Computed values

the gas-phase dissociation GaCl(OH)⁺ → GaCl + OH⁺ by ωB97M-V//ωB97X-D3(BJ) (remark: not checked against measurements) → D(0 K) 6.99 eV